## triclinic Cr9Cd3TeS15 (P1)
r2SCAN results
energy of formation: -0.95 eV/atom

## BaMn3S4 (P3121)
HSE06 results
energy of formation: -1.48 eV/atom

## NaZnBi (P4/nmm)
r2SCAN+rVV10 results
energy of formation: -0.26 eV/atom

## orthorhombic Be2ZnS3 (Cmc2_1)
r2SCAN+rVV10 results
energy of formation: -1.14 eV/atom

## tetragonal GeO2 (I4_1/amd)
r2SCAN results
energy of formation: -1.74 eV/atom
experimental value: GeO2 (phase not stated): formation enthalpy = -580 kJ/mol (298 K)

## monoclinic HgCuPCl (P2/m)
r2SCAN+rVV10 results
energy of formation: -0.39 eV/atom

## monoclinic CoAgCaF6 (P2_1/c)
r2SCAN+U results
energy of formation: -2.64 eV/atom

## Cu3GaO6 (I41/amd)
r2SCAN results
energy of formation: -0.91 eV/atom